Computed values

| Formula | Symmetry | Method | Remark | E$_{form}$ [eV per atom] |
|---|---|---|---|---|
| W$_{6}$PdIr | Pm$\bar{3}$, no. 200 | PET-OMat-S (machine-learned potential) | - | 0.11 |
| MgYCo$_{2}$Cu$_{2}$ | Imm2, no. 44 | LAK | doubtful: it includes the strain energy of another functional's geometry | -0.05 |